{"formula": "scandium(III) nitride", "sg": "P42/mnm", "xc": "HSE06 hybrid DFT", "electron effective mass m* [m_e]": 0.50}
{"formula": "CuNiSbS3", "sg": "P212121", "case": "+0.5% biaxial strain in the (001) plane", "xc": "DFT (PBEsol)", "remark": "doubtful: the gap is so narrow that the bands may be inverted", "electron effective mass m* [m_e]": 0.40}
{"formula": "NbNiTa", "sg": "P4/nmm", "xc": "SevenNet-l3i5 (machine-learned potential)", "compression modulus [GPa]": 223}
{"formula": "Fe5BGe2", "sg": "I4/mcm", "case": "+2% biaxial strain in the (100) plane", "xc": "PET-OMat-S (machine-learned potential)", "cell volume per atom [Å3/atom]": 11.6}
{"formula": "Rb2SeSnTe", "sg": "P21/m", "xc": "DFT (PBEsol)", "remark": "doubtful", "lowest photon energy hν with α ≥ 10 μm⁻¹ [eV]": 1.560, "spectral reflectance at 589 nm [%]": 21.48}
{"formula": "Hf4ZrS6Se4", "sg": "P3m1", "case": "at 2 GPa", "xc": "HSE06+D3", "relative volume change [%]": -6.732}
{"formula": "ordered Sn0.375Ge0.375Si0.25", "sg": "R3m", "xc": "PET-MAD-S 1.6 (machine-learned potential)", "formation energy [eV/atom]": 0.14}
{"formula": "tin(II) oxide", "sg": "Pca21", "case": "+1.5% uniaxial deformation along [100]", "xc": "HSE06 hybrid DFT", "electron effective mass m* [m_e]": 0.48}